First-principles data

PBEsol ΔSCF on r2SCAN+rVV10 geometries predicts that a surface Zr atom (bonded to 6 O, and to Cl of the adsorbate; 0.9 Å below the adsorbate-free surface's top heavy atom; one of 2 alike) beside intact adsorbed SiCl4 on bare monoclinic ZrO2(-111) (coverage 0.75 per nm²) (remark: its lab check passed, but had no case like this; its calibration, in a metal, may not carry over; at best metastable, as a reacted form is lower; less sure for a transition metal in a compound) has a Zr 3d5/2 binding energy (referenced to the vacuum level of the adsorbate-free surface, calibrated to one measured line) of 186.49 eV.
HSE gives zirconium replacing indium neighboring fluorine in an interstitial position (Zr_In–F_i) in bixbyite indium(III) oxide (#206) (charge +1, spin 1/2, on the In site with 6 O at a mean 2.19 Å, about C1 symmetry, nucleus: In with 6 O at 2.11 to 2.24 Å, 4.62 Å from the atom with the most spin) (remark: a lower, rearranged state exists; the isotropic part lacks core polarization) an isotropic part of the ¹¹⁵In hyperfine interaction of -27.0 MHz and an anisotropic ¹¹⁵In hyperfine interaction constant b (A∥ = a + 2b) of 1.29 MHz.
LAK on r2SCAN geometries predicts that an O atom (bonded to 2 In and 1 Ga; 3.81 Å from the defect) at an O vacancy holding one H (charge -1; as H on metal; the missing O was bonded to 1 In and 2 Ga; nearest metals Ga at 1.9 Å, In at 2.0 Å, Ga at 2.5 Å, Zn at 2.7 Å and In at 3.1 Å) in amorphous In-Ga-Zn oxide (In:Ga:Zn = 1:2:1) (remark: such values missed their lab check; a learned potential made the glass; metals trap two of the electrons, and in HSE06 such forms are almost never as stable as charge +1; includes a lasting rearrangement of the glass) has a ¹⁷O quadrupole coupling constant (C_Q) of 4.80 MHz.
RPBE gives H migration along the Σ5 (310)[001] symmetric tilt grain boundary in fcc Cu (remark: the same calculation in r2SCAN missed its lab check) a barrier to interstitial diffusion of H along [001] of 0.18 eV and a barrier to interstitial diffusion of H along [1-30] of 0.21 eV.
r²SCAN predicts that an O atom (bonded to 1 In and 3 Zn; 3.18 Å from the defect) at interstitial H (charge -1; as a hydroxyl; nearest metals Zn at 2.4 Å, In at 2.8 Å, In at 2.9 Å, In at 3.0 Å and In at 3.1 Å) in amorphous In-Zn oxide (In:Zn = 2:1) (remark: not checked against measurements; a learned potential made the glass; metals trap two of the electrons, and in HSE06 such forms are almost never as stable as charge +1; without the cell's charged background, about 0.2 eV higher per unit of positive charge; with the core hole its sign may differ) has an initial-state O 1s core-level binding energy shift relative to the O average in the defect-free film of 0.25 eV and a defect-induced initial-state shift in the O 1s binding energy of the same atom of 0.09 eV.
RPBE at r2SCAN's lattice predicts that boron replacing magnesium (B_Mg) in rocksalt magnesia (charge 0, C3v symmetry, local vibrational mode: the 2nd highest of 2, 2-fold degenerate) (remark: its lab check passed, but had no case like this) has a harm. freq. of 762 cm⁻¹.
r2SCAN ΔSCF on r2SCAN+rVV10 geometries gives a Cl atom (bonded to Al, and to Hf of the surface) of intact adsorbed AlCl3 on hydroxylated monoclinic HfO2 (001) facet with 7.6 μ-OH groups per nm² (surface coverage 0.95 nm⁻²) (remark: its lab check passed, but had no case like this; at best metastable, as a reacted form is lower) a Cl 2p3/2 binding energy (referenced to the vacuum level of the adsorbate-free surface, calibrated to one measured line) of 204.43 eV.
r²SCAN gives cleavage on the (11-20) plane of LiTaO3 (R3c) (LiNbO3-type structure, a corrugated cut whose sides interlock by 0.72 Å, with O outermost on both sides) an areal density of broken bonds of 29.3 per nm² and a P-wave modulus perpendicular to the plane of 249 GPa.